With optB86b-vdW, we obtain for the (101) surface of Rh5InAl4 (space group P4/mmm) (8.7 Å film) (remark: doubtful: it includes the strain energy of another functional's geometry) a surface energy of 2.59 J m-2. Calculations on the CuK2NbSe4(010) surface (space group Fddd) (film thickness 10.0 Å) with DFT-PBEsol yield a surface energy of 0.24 J m-2. With MACE-MPA-0 (machine-learned potential), we obtain for the Nb10Ti(001) surface (space group C2/m) (film thickness 6.2 Å) a surface energy of 2.41 J m-2. With r2SCAN+SOC, we obtain for the AgGaLaSc(110) surface (space group F-43m) (film thickness 10.1 Å) a surface energy of 0.97 J m-2. With PET-OMat-S (machine-learned potential), we obtain for the (110) surface of V3Cr (space group P4/mmm) (8.2 Å film) a surface energy of 2.60 J m-2. Calculations on the MoW3(100) surface (space group I4/mmm) (film thickness 11.1 Å) with HSE12s (remark: doubtful: it includes the strain energy of another functional's geometry) yield a surface energy of 3.76 J m-2. With HISS+SOC, we obtain for the CsFH2Na2(010) surface (space group Immm) (film thickness 9.2 Å) (remark: doubtful: it includes the strain energy of another functional's geometry) a surface energy of 0.21 J m-2. With MACE-MPA-0 (machine-learned potential), we obtain for the C4NbTaTi2(110) surface (space group P4mm) (film thickness 8.8 Å) a surface energy of 1.97 J m-2. Calculations on the AuInZr(110) surface (space group F-43m) (film thickness 11.3 Å) with r2SCAN+SOC (remark: doubtful: it includes the strain energy of another functional's geometry) yield a surface energy of 1.80 J m-2. Calculations on the Fe4MnNi(010) surface (space group Amm2) (film thickness 7.1 Å) with PET-OMat-S (machine-learned potential) yield a surface energy of 2.41 J m-2. With r2SCAN+SOC, we obtain for the CaGe2PtZn(100) surface (space group I-4m2) (film thickness 4.2 Å) a surface energy of 0.87 J m-2. Calculations on the Mg2S4SeZn3(010) surface (space group Imm2) (film thickness 7.8 Å) with DFT-r2SCAN yield a surface energy of 0.56 J m-2. Calculations on the Mo4V3(100) surface (space group I4/mmm) (film thickness 7.6 Å) with DFT-PBEsol yield a surface energy of 3.47 J m-2. With DFT-PBEsol, we obtain for the AgW7(010) surface (space group Cmmm) (film thickness 8.9 Å) a surface energy of 3.12 J m-2. Calculations on the AlCaMgZn2(100) surface (space group I-4m2) (film thickness 12.6 Å) with DFT (LDA) (remark: doubtful: it includes the strain energy of another functional's geometry) yield a surface energy of 1.03 J m-2. Calculations on the (010) surface of RuAsSe (space group P21/c) (9.1 Å film) with PET-OMat-S (machine-learned potential) yield a surface energy of 1.02 J m-2. With DFT-PBEsol, we obtain for the (100) surface of Ti2PdNi2 (space group P4/mbm) (6.7 Å film) a surface energy of 2.44 J m-2. Calculations on the AuGdSn(10-10) surface (space group P63mc) (film thickness 4.0 Å) with DFT-PBEsol yield a surface energy of 1.29 J m-2. Calculations on the BBrCl4La4(100) surface (space group C2/m) (film thickness 8.6 Å) with DFT-r2SCAN yield a surface energy of 0.13 J m-2. With PET-OMat-S (machine-learned potential), we obtain for the Ga2La3Ni4(010) surface (space group C2/m) (film thickness 8.4 Å) a surface energy of 1.05 J m-2. Calculations on the CuMo2Ru(110) surface (space group P4mm) (film thickness 6.7 Å) with DFT-HSE06 (remark: doubtful: it includes the strain energy of another functional's geometry) yield a surface energy of 2.40 J m-2. Calculations on the CoFePd2(100) surface (space group I4/mmm) (film thickness 5.6 Å) with DFT (LDA) (remark: doubtful: it includes the strain energy of another functional's geometry) yield a surface energy of 2.56 J m-2. With PET-MAD-S 1.6+D3(BJ) (machine-learned potential), we obtain for the perite BiClO2Pb(110) surface (film thickness 10.2 Å) a surface energy of 0.58 J m-2. Calculations on a (110)-oriented surface of AgAt (silver astatide) (space group F-43m) (film thickness 14.1 Å) with DFT-PBEsol yield a surface energy of 0.06 J m-2. With vdW-DF-C09, we obtain for the In3Ir(110) surface (space group Pnma) (film thickness 8.3 Å) (remark: doubtful: it includes the strain energy of another functional's geometry) a surface energy of 1.16 J m-2. With DFT-PBEsol, we obtain for the Ag2RhZr(100) surface (space group I4/mmm) (film thickness 3.8 Å) a surface energy of 1.78 J m-2. Calculations on the Mo6Ni7(10-11) surface (space group R-3m) (film thickness 12.1 Å) with HSEsol (remark: doubtful: it includes the strain energy of another functional's geometry) yield a surface energy of 3.13 J m-2. Calculations on the GeTe4Y5(001) surface (space group I4/m) (film thickness 9.0 Å) with HSEsol (remark: doubtful: it includes the strain energy of another functional's geometry) yield a surface energy of 0.56 J m-2. With DFT-PBEsol, we obtain for the BaNi3(11-20) surface (space group R-3m) (film thickness 10.2 Å) a surface energy of 1.33 J m-2. With PET-OMat-S (machine-learned potential), we obtain for the C2MnY(11-20) surface (space group P63/mmc) (film thickness 8.4 Å) a surface energy of 1.67 J m-2. With SevenNet-0 (machine-learned potential), we obtain for the AgPt2Sc4Zn(11-20) surface (space group R-3m) (film thickness 9.3 Å) a surface energy of 0.98 J m-2. With SevenNet-0 (machine-learned potential), we obtain for the (110) surface of Ba2SrMg (space group P4/mmm) (12.2 Å film) a surface energy of 0.14 J m-2.